DFT results

compound & symmetry & functional & result \\
\hline
LaAmI4 & C2/c & r2SCAN+rVV10 & heat of formation -1.6 eV/atom \\
La2RhPt & P2_1/m & r²SCAN & Vzz(Rh) 4.96 ×10²¹ V/m²; rhodium electric field gradient (EFG) asymmetry parameter 0.89 \\
HfZr2NbZn8 & R3m & r²SCAN & mean Bader atomic volume of hafnium 15.9 Å³; mean Bader atomic volume of zirconium 16.6 Å³; mean Bader atomic volume of niobium 18.4 Å³; mean Bader atomic volume of zinc 15.5 Å³ \\
Ca2Rh5InGa2 & P4/mbm & r²SCAN & per-atom electron population of the occupied Rh(4d) states 8.6; barycentre of the filled part of the Rh 4d band referenced to the Fermi energy -2.06 eV; per-atom electron population of the occupied In(5s) states 1.1; barycentre of the filled part of the In 5s band referenced to the Fermi energy -6.06 eV; per-atom electron population of the occupied In(5p) states 2.1; barycentre of the filled part of the In 5p band referenced to the Fermi energy -2.87 eV \\
MgGa3Sn & Pmmn & r²SCAN & Ga 4s PDOS at EF (states/eV/Ga atom) 0.11; Ga 4p PDOS at EF (states/eV/Ga atom) 0.29; Sn 5s PDOS at EF (states/eV/Sn atom) 0.097; Sn 5p PDOS at EF (states/eV/Sn atom) 0.43 \\
ZnIn2S4 & P2/m & r2SCAN+rVV10 shifted to the HSE06 gap & calculated absorption onset energy minus bandgap 0.12 eV; direct absorption onset at α = 10 μm⁻¹ 3.60 eV; absorption coefficient at 589 nm from direct transitions 0.00 per μm; limiting efficiency of a 0.5-micrometre-thick solar cell based on the direct absorption spectrum 8.9 % \\
Fe4OF7 & P2_1 & r2SCAN+U & minimum Fe–O interatomic distance 1.81 angstrom; minimum Fe–F interatomic distance 1.97 angstrom \\
Mg2FeTaO6 & P2_1/m & r2SCAN+U & heat of formation -2.7 eV/atom \\
PbYGaCl6 & P4_2nm & r2SCAN+rVV10 & conduction-band effective mass parallel to the ab plane 0.74 mₑ; me* along c 4.4 mₑ \\
SrCoSb2 & P2_1/m & r2SCAN+rVV10 & mean Bader atomic volume of strontium 19.4 Å³; mean Bader atomic volume of cobalt 15.5 Å³; mean Bader atomic volume of antimony 34.1 Å³ \\
ScAu6Zn5 & Cmmm & r²SCAN & interband imaginary permittivity ε″ at 0.5 eV 100; interband imaginary permittivity ε″ at 0.75 eV 60; interband imaginary permittivity ε″ at 1 eV 57; interband imaginary permittivity ε″ at 1.25 eV 46; interband imaginary permittivity ε″ at 1.5 eV 35; interband imaginary permittivity ε″ at 2 eV 21 \\
In2AsSe & P4/mmm & r²SCAN & minimum In–As interatomic distance 2.86 angstrom; minimum In–Se interatomic distance 2.86 angstrom \\